[PET-OMAD-S (machine-learned potential)] Hf3NbN4 (R-3m): bulk modulus = 253 GPa
[PBEsol] AlCrTaC (P63mc, no. 186): energy of formation = -0.4 eV per atom
[MACE-MPA-0 (machine-learned potential)] Mg3HgS2Se2 (P3m1, no. 156), -3% biaxial strain in the (11-20) plane: energy relative to the unstrained cell = 10.05 meV/atom, mean in-plane stress, positive in tension = -1.963 GPa
[PBEsol] Fe3Ru3La2Si4 (P2/m, no. 10), -0.5% uniaxial strain along [010]: density of states within about 0.4 eV of the Fermi level = 0.850 states/eV per atom, spin polarisation near the Fermi level = -41.84 %, largest spin moment on one atom = 1.369 μB, uniaxial stress, positive in tension = -0.854 GPa
[r²SCAN] BaSr2Sn3O6 (C2), -1.2% biaxial strain in the (001) plane: energy relative to the unstrained cell = 1.949 meV/atom, mean in-plane stress, positive in tension = -1.535 GPa
[PBEsol] Pb2SnTiO6 (P4/mmm): lattice constant a = 5.645 Å, lattice constant c = 4.016 Å, density = 8.786 g/cm³, mean distance to the nearest neighbour = 2.139 Å, shortest distance from Sn to its first shell of neighbours = 2.008 Å, longest distance from Sn to its first shell of neighbours = 2.047 Å
[PET-OMat-S (machine-learned potential)] Pb2TeS (P4/mmm, no. 123): energy of formation = -0.4 eV per atom
[PET-MAD-S 1.6 (machine-learned potential)] AlGa2AsSb2 (Imm2, no. 44): energy of formation = -0.3 eV per atom